Calculated properties

With PBEsol, we obtain for CsRbPt3S4 (Cmcm) a hole mass (harmonic mean over directions) of 1.135 m_e and an energy relative to the Fmm2 order of 0.225 meV/atom.
With PBEsol, we obtain for AlBaGe (#187) an energy of formation of -0.51 eV/atom.
Calculations on Ca2ZrSnO6 (P4/mmm) with LDA yield a volume of 13.1 Å³/atom.
With PET-OMat-S (machine-learned potential), we obtain for Si2GeSn (P3m1) (+3% uniaxial strain along [11-20]) a volume of 25.2 Å³/atom.
Calculations on SnGeS₄ (#164) with rev-vdW-DF2 yield a hole mass (harmonic mean over directions) of 0.922 m_e.
With PBEsol, we obtain for CaMnC2O6 (R-3) (on the lattice of CaMgC2O6) a largest spin moment on one atom of 4.359 μB.
With PBE+D3(BJ), we obtain for beta-Si3N4 (P63/m) (started as P63/m) (remark: doubtful: it includes the strain energy of another functional's geometry) an energy relative to the P31c structure of -3.50 meV/atom.
With PET-MAD-S 1.6 (machine-learned potential), we obtain for InYN₂ (#129) a bulk modulus of 154 GPa.